At the rVV10 level, Ti4S3Se3Te2 (P3m1) shows a density of 4.660 g/cm³, a mean distance to the nearest neighbour of 2.546 Å, a lattice constant a of 3.576 Å, a lattice constant c of 25.09 Å and a mean distance from the Ti site to its 6 nearest neighbours of 2.589 Å. According to r2SCAN, Rh7Ti (Fm-3m) has a density of 11.55 g/cm³, a mean distance to the nearest neighbour of 2.693 Å, a lattice constant a of 7.617 Å and a mean distance from the Rh site to its 12 nearest neighbours of 2.693 Å. According to r2SCAN, Au7Cu (Fmmm) has a density of 17.73 g/cm³, a mean distance to the nearest neighbour of 2.802 Å, a lattice constant a of 5.791 Å, a lattice constant b of 8.137 Å, a lattice constant c of 11.47 Å and a mean distance from the Au site to its 12 nearest neighbours of 2.884 Å. At the HSE06 level, Ba3NP (P63/mmc) shows a density of 5.137 g/cm³, a mean distance to the nearest neighbour of 2.825 Å, a lattice constant a of 7.242 Å, a lattice constant c of 6.503 Å and a mean distance from the P site to its 12 nearest neighbours of 3.751 Å. According to PBEsol, ordered CdSe0.125Te0.875 (P-42m) has a density of 5.824 g/cm³, a mean distance to the nearest neighbour of 2.760 Å, a lattice constant a of 6.440 Å, a lattice constant c of 12.87 Å and a mean distance from the Cd site to its 4 nearest neighbours of 2.788 Å. At the r2SCAN level, BiSSe3Tl2Y (Pm) shows a density of 6.980 g/cm³, a mean distance to the nearest neighbour of 2.947 Å, a lattice constant a of 7.277 Å, a lattice constant b of 4.176 Å, a lattice constant c of 8.009 Å and a β of the conventional cell of 107.5 °. At the r2SCAN level, AlIn3N3Sb (P3m1) shows a density of 6.082 g/cm³, a mean distance to the nearest neighbour of 2.147 Å, a lattice constant a of 3.686 Å, a lattice constant c of 12.42 Å and a mean distance from the Sb site to its 4 nearest neighbours of 2.653 Å. At the r2SCAN level, As2GeO5 (Cmc21) shows a density of 4.311 g/cm³, a mean distance to the nearest neighbour of 1.763 Å, a lattice constant b of 4.997 Å and a lattice constant c of 5.326 Å. At the r2SCAN+D3(BJ) level, GaInTe5 (Cmc21) shows a density of 5.727 g/cm³, a mean distance to the nearest neighbour of 2.720 Å, a lattice constant a of 4.241 Å, a lattice constant b of 16.46 Å, a lattice constant c of 13.66 Å and a mean distance from In to its 4 nearest neighbours of 2.814 Å. At the r2SCAN level, ordered Cs0.5Rb0.25K0.25I (Cmmm) shows a density of 3.454 g/cm³, a mean distance to the nearest neighbour of 3.747 Å, a lattice constant a of 10.69 Å, a lattice constant b of 15.11 Å, a lattice constant c of 5.344 Å and a mean distance from Rb to its 6 nearest neighbours of 3.837 Å. At the r2SCAN level, AlCl6V (R-3) shows a density of 2.887 g/cm³, a mean distance to the nearest neighbour of 2.345 Å, a lattice constant a of 5.994 Å, a lattice constant c of 16.11 Å, a mean distance from V to its 6 nearest neighbours of 2.396 Å and a mean distance from Al to its 6 nearest neighbours of 2.337 Å. At the r2SCAN level, BaBiO6Pd (P312) shows a density of 6.220 g/cm³, a mean distance to the nearest neighbour of 2.068 Å, a lattice constant a of 5.402 Å, a lattice constant c of 5.797 Å and a mean distance from the Pd site to its 6 nearest neighbours of 1.973 Å. According to HSE06, AlAsB2PSb (Cm) has a density of 4.403 g/cm³, a mean distance to the nearest neighbour of 2.144 Å, a lattice constant a of 19.22 Å, a lattice constant b of 3.639 Å, a lattice constant c of 6.307 Å and a β of the conventional cell of 109.1 °. At the r2SCAN level, ordered Zn0.75Cd0.25S (P-43m) shows a density of 4.333 g/cm³, a mean distance to the nearest neighbour of 2.369 Å, a lattice constant a of 5.511 Å, a mean distance from Zn to its 4 nearest neighbours of 2.349 Å and a mean distance from Cd to its 4 nearest neighbours of 2.506 Å. According to r2SCAN, Cu2In2O3S (Cm) (remark: doubtful: the cells may differ in a second way, such as a distortion that only some of them made, so their differences needn't come from the stated change) has a density of 6.178 g/cm³, a mean distance to the nearest neighbour of 1.982 Å, a mean distance from O to its nearest neighbour of 1.871 Å and a mean distance from S to its nearest neighbour of 2.134 Å. According to r2SCAN, Al2AsInP2 (P3m1) has a density of 3.688 g/cm³, a mean distance to the nearest neighbour of 2.402 Å, a lattice constant a of 4.018 Å, a lattice constant c of 9.842 Å and a mean distance from the In site to its 4 nearest neighbours of 2.537 Å. At the PBEsol level, AuPtTi2 (P4/mmm) shows a density of 13.09 g/cm³, a mean distance to the nearest neighbour of 2.780 Å, a lattice constant a of 3.931 Å, a lattice constant c of 4.003 Å and a mean distance from the Au site to its 12 nearest neighbours of 2.797 Å. According to r2SCAN, MgSe (R3m) has a density of 3.261 g/cm³, a mean distance to the nearest neighbour of 2.574 Å, a lattice constant a of 4.216 Å, a lattice constant c of 30.75 Å and a mean distance from the Mg site to its 4 nearest neighbours of 2.575 Å. Experiment gives MgSe (rock salt, Fm-3m) a density of 4.2 g/cm³. At the PBEsol level, AgAl2BaZn (Imm2) shows a density of 5.392 g/cm³, a mean distance to the nearest neighbour of 2.802 Å, a lattice constant a of 4.563 Å, a lattice constant b of 4.581 Å, a lattice constant c of 10.74 Å and a mean distance from the Ba site to its 16 nearest neighbours of 3.508 Å. According to r2SCAN, AsLaSb (P-6m2) has a density of 6.705 g/cm³, a mean distance to the nearest neighbour of 3.008 Å, a lattice constant a of 4.812 Å, a lattice constant c of 4.144 Å and a mean distance from the La site to its 12 nearest neighbours of 3.466 Å. According to PBEsol, N4RuTa3 (P-3m1) has a density of 13.98 g/cm³, a mean distance to the nearest neighbour of 2.181 Å, a lattice constant a of 2.919 Å, a lattice constant c of 11.27 Å and a mean distance from the Ta site to its 6 nearest neighbours of 2.201 Å. At the r2SCAN level, Ge3N2 (R-3m) shows a density of 6.235 g/cm³, a mean distance to the nearest neighbour of 2.168 Å, a lattice constant a of 2.925 Å, a lattice constant c of 26.51 Å and a mean distance from the Ge site to its first shell of neighbours of 2.206 Å. At the r2SCAN level, Cd3MoN4 (Pmn21) shows a density of 6.667 g/cm³, a mean distance to the nearest neighbour of 2.007 Å, a lattice constant a of 6.981 Å, a lattice constant b of 6.068 Å, a lattice constant c of 5.752 Å and a mean distance from the Cd site to its 4 nearest neighbours of 2.255 Å. At the r2SCAN level, NaBO2 (Cc) shows a density of 2.125 g/cm³, a mean distance to the nearest neighbour of 1.581 Å, a lattice constant b of 11.63 Å, a lattice constant c of 4.462 Å, a β of the conventional cell of 90.00 ° and a mean distance from the Na site to its 2 nearest neighbours of 2.285 Å. Experimentally, NaBO2 (phase not stated) has a density of 2.46 g/cm³ (298 K, hexagonal crystals). At the r2SCAN level, Ag5AuHf6 (Cmm2) shows a density of 12.96 g/cm³, a mean distance to the nearest neighbour of 2.860 Å, a lattice constant a of 4.853 Å, a lattice constant b of 14.56 Å, a lattice constant c of 6.554 Å and a mean distance from the Au site to its 14 nearest neighbours of 3.095 Å. According to r2SCAN, CuGeTa (I4/mmm) has a density of 12.03 g/cm³, a mean distance to the nearest neighbour of 2.513 Å, a lattice constant a of 3.611 Å, a lattice constant c of 13.43 Å and a mean distance from the Ta site to its 9 nearest neighbours of 2.817 Å. At the PBEsol level, AlAs2BGaN (Cm) shows a density of 4.776 g/cm³, a mean distance to the nearest neighbour of 1.976 Å, a lattice constant a of 18.22 Å, a lattice constant b of 3.474 Å, a lattice constant c of 6.285 Å and a β of the conventional cell of 108.4 °. According to PBEsol, Al3P2Sb (Imm2) has a density of 3.191 g/cm³, a mean distance to the nearest neighbour of 2.411 Å, a lattice constant a of 4.019 Å, a lattice constant b of 12.06 Å, a lattice constant c of 5.683 Å and a mean distance from the Al site to its 4 nearest neighbours of 2.467 Å. According to r2SCAN, ordered In0.75Ga0.25As0.75Sb0.25 (Pmm2) has a density of 5.537 g/cm³, a mean distance to the nearest neighbour of 2.591 Å, a lattice constant a of 4.314 Å, a lattice constant b of 8.677 Å, a lattice constant c of 6.094 Å and a mean distance from the As site to its 4 nearest neighbours of 2.607 Å. According to r2SCAN, CaNb2Pt2 (I4/mmm) has a density of 9.873 g/cm³, a mean distance to the nearest neighbour of 2.755 Å, a lattice constant a of 4.179 Å, a lattice constant c of 11.87 Å and a mean distance from the Nb site to its 4 nearest neighbours of 2.673 Å. According to r2SCAN, AlMo4N2Ru (P-6m2) has a density of 8.932 g/cm³, a mean distance to the nearest neighbour of 2.304 Å, a lattice constant a of 2.816 Å, a lattice constant c of 14.62 Å and a mean distance from the Mo site to its 3 nearest neighbours of 2.158 Å. According to r2SCAN, GeLi2Te4Zn (I-42m) has a density of 4.657 g/cm³, a mean distance to the nearest neighbour of 2.645 Å, a lattice constant a of 6.052 Å, a lattice constant c of 12.89 Å and a mean distance from the Te site to its 4 nearest neighbours of 2.679 Å.